crystal; symmetry; system; theory; result
rutile TiO2; P42/mnm; interstitial Si; r2SCAN; Q_Bader(Si), q = +4 3.32 e
monoclinic arsenic triselenide; -; substitutional Si on the As site, on the 4e site with 3 Se neighbours at a mean 2.42 Å; r²SCAN+rVV10; "Q_Bader(Si), q = +1 2.07 e; Q_Bader(Si), q = 0 1.52 e; Q_Bader(Si), q = -1 1.06 e"